Computed values

According to SOGGA11, trigonal Ba3NiSb2O9 (P-3m1) has a largest local spin magnetic moment μ_spin of 1.602 μB.
According to r²SCAN+D3(BJ), orthorhombic VOBr2 (vanadium oxydibromide) (Immm) has a largest local spin magnetic moment μ_spin of 0.906 μB.
At the HSE06 hybrid DFT level, monoclinic SmS2 (samarium disulfide) (P21/c) shows a largest local spin magnetic moment μ_spin of 4.944 μB.
According to DFT (PBEsol), rhombohedral NdAl3B4O12 (R32) has a largest local spin magnetic moment μ_spin of 2.888 μB.
According to r²SCAN+rVV10, Cs3IrO4 (I4/mmm) has a largest local spin magnetic moment μ_spin of 0.786 μB.
At the r2SCAN meta-GGA level, monoclinic H4CoO2Br2 (C2/m) shows a largest local spin magnetic moment μ_spin of 2.628 μB.
At the HSE06 hybrid DFT level, the (110) facet of triclinic FeN4 (iron tetranitride) (P-1) (5.3 Å film) shows a largest local spin magnetic moment μ_spin of 3.138 μB.
According to PBEsol+SOC, tetragonal GdSF (gadolinium fluorosulfide) (P4/nmm) (remark: doubtful) has a largest local spin magnetic moment μ_spin of 6.744 μB and a maximum on-site orbital magnetic moment (absolute value) of 0.026 μB.
At the HSE06 hybrid DFT level, a (010)-cut slab of Ag2Cu2TeO6 (about 9 Å thick (on the ordered crystal's own axes), with Cr for the outermost Cu) shows a largest local spin magnetic moment μ_spin of 2.440 μB.
According to DFT (PBEsol), the (11-20) facet of hexagonal MnCoGe (P63/mmc) (4.0 Å film) has a largest local spin magnetic moment μ_spin of 2.533 μB.
According to DFT (PBEsol), the (100) surface of GdOCl (P4/nmm) (7.8 Å film) has a largest local spin magnetic moment μ_spin of 6.855 μB.
At the DFT (PBEsol) level, the (11-20) facet of rhombohedral Fe4PtNi3 (R3m) (3.8 Å film) (remark: doubtful: the cells may differ in a second way, such as a distortion that only some of them made, so their differences needn't come from the stated change) shows a largest local spin magnetic moment μ_spin of 3.023 μB.